Calculated properties

Calculations on trigonal Zr2Ni3CuGa2 (P3m1) with PBEsol yield an elastic constant C33 of 266.8 GPa, an elastic constant C44 of 63.13 GPa, a Poisson's ratio (Voigt–Reuss–Hill average) of 0.306, a longitudinal acoustic velocity (polycrystalline average) of 5.625 km s⁻¹, a transverse elastic wave velocity in the polycrystal of 2.976 km s⁻¹ and a Debye temperature from elastic constants of 407.7 K.

With r2SCAN, we obtain for the (100) surface of Pt2Pd8Bi (C2/m) (20.7 Å film) an E_vac − EF of 5.1 eV.